r2SCAN+rVV10 predicts that Hf2O3Te (space group Pcca) has a rigidity modulus of 52 GPa and a Young's modulus of 128 GPa. r2SCAN gives Sc11Hg4B20 (space group P-6m2) a ⟨γ⟩_Wulff of 0.80 J m-2, an area fraction of the dominant facet family in the Wulff shape of 75 %, a flatness of the Wulff construction of 6.16, an equilibrium crystal shape (ECS) elongation of 1, a sphericity Ψ of the equilibrium particle shape of 0.57 and an E_f of a 5 nm nanoparticle of -0.663 eV atom⁻¹. r2SCAN gives Na3GaP2 (space group Ibam) a bulk elastic modulus of 27 GPa. r2SCAN gives Ti2AlB6 (space group P6/mmm) a computed E_gap of 0.00 eV. r2SCAN gives Al35NbN36 (space group P3m1) (remark: the magnetic order is undecided) a magnetic moment per atom of 0.03 μB per atom. HSE06 predicts that Li2Sr2ScGaN4 (space group P21) has a computed E_gap of 3.22 eV. r2SCAN predicts that RhRu3Te8 (space group R-3) has a bulk elastic modulus of 114 GPa. PBEsol gives Hf6NbN8 (space group Fm-3m) a formation energy per atom of -1.73 eV atom⁻¹. r2SCAN gives Mo2Au2CO2 (space group P-3m1) a magnetic moment per atom of 0.00 μB per atom. r2SCAN+rVV10 gives MnAt2 (space group P-3m1) a largest atomic magnetic moment of 4.56 μB, a magnetisation μ_0M of 0.00 T and a min(E_non-FM) − E_FM of -6 meV per magnetic atom. r2SCAN predicts that Sn2Nb2O7 (space group C2) has a magnetic moment per atom of 0.00 μB per atom. r2SCAN gives AlSb (space group P63mc) a formation energy per atom of -0.27 eV atom⁻¹. Experiment gives AlSb (F-43m) a formation enthalpy of -50.2 kJ/mol. r2SCAN gives Ti6N7 (space group P-3m1) a rigidity modulus of 184 GPa and a Young's modulus of 455 GPa. HSE06 predicts that low-pressure magnesium boron nitride has a computed E_g^dir of 2.56 eV. r2SCAN+rVV10 gives cubic BaF2 (space group Fm-3m) a rigidity modulus of 26 GPa and a Young's modulus of 68 GPa. When BaF2 (Fm-3m) is measured, the shear modulus is 25.1 GPa (fluorite) and the Young's modulus is 65.8 GPa. r2SCAN gives Nb3In2C2 (space group P-3m1) a rigidity modulus of 91 GPa and a Young's modulus of 228 GPa. r2SCAN predicts that the (10-11) surface plane of ScRe3Al8 (space group P6/mmm) has a specific surface energy of 1.39 J m-2. AMSET in r2SCAN with spin-orbit coupling predicts that AuInSe2 (space group I-42m) (temperature: 300, carriers: electrons, doping: 19) has an AMSET-calculated electron mobility μ_e at 300 K of 40 cm2/V·s, an AMSET thermopower at n = 10¹⁹ cm⁻³ and T = 300 K of -208 uV/K and an AMSET-calculated power factor (PF) at 300 K, maximised over electron concentration of 5.5 μW/(cm K²). r2SCAN+U+rVV10 predicts that CuFe3(PO4)4 (space group Pm) has a mean atomic volume of 11.0 Å³ per atom. r2SCAN gives Dy4Zn3Al3As9 (space group P-3m1) a rigidity modulus of 37.8 GPa and a Young's modulus of 94.8 GPa. r2SCAN+U, scaled to measurement gives Ag2ZnBr2Cl2 (space group F-43m) an E_em(Mn²⁺) from r²SCAN+U of 2.51 eV. r2SCAN+U predicts that LiNd3CuHf(SO4)4(TeO3)4 (space group P1) (remark: 4f moments left out; the magnetic order is undecided) has a largest atomic magnetic moment of 0.72 μB, a magnetisation μ_0M of 0.02 T and a min(E_non-FM) − E_FM of 0.0 meV per magnetic atom. r2SCAN predicts that the (10-2) surface plane of TlMgB5O10 (space group P21/c) has a specific surface energy of 0.94 J m-2. r2SCAN gives Co2ZnGe2 (space group P-3m1) a mean atomic volume of 13.2 Å³ per atom. a learned potential, on a structure that the potential relaxed and DFT didn't gives WNiIr (space group Ama2) a volume of the MLFF-optimized structure without DFT optimization of 13.40 Å³ per atom, an E_f (MLIP energy and geometry, not DFT-relaxed) of -0.181 eV atom⁻¹ and a MLP-predicted formation energy with respect to competing phases for a structure relaxed by the MLP only, without DFT of 59 meV per atom. r2SCAN+U gives Fe9O10 (space group P-1) a rigidity modulus of 51 GPa and a Young's modulus of 134 GPa. r2SCAN predicts that Sc3MgNi4 (space group R-3m) has a mass density of 5.39 g/cc, an energy relative to the most stable decomposition products of 28 meV per atom and a density of states at the Fermi energy of 0.63 per eV per atom. r2SCAN+D4 gives Al2HfS4 (space group P63/mmc) a rigidity modulus of 22 GPa and a Young's modulus of 56 GPa. HSE06 predicts that Sr2TiVO6 (space group I4/mmm) has a computed E_g^dir of 1.89 eV, a mass density of 5.30 g/cc and an energy relative to the most stable decomposition products of 16 meV per atom. r2SCAN+U predicts that Lu6CoV5O24 (space group F222) has a magnetic moment per atom of 0.11 μB per atom. r2SCAN gives NiAs-type magnesium telluride (space group P63/mmc) a magnetic moment per atom of 0.00 μB per atom. r2SCAN+rVV10 predicts that the (01-12) surface plane of Sc2O (space group P-3m1) has a work function φ of 3.30 eV.